First-principles data

crystal, symmetry, theory, cell volume per atom [Å3/atom]
RhCu2In, Cmmm, HISS, 14.3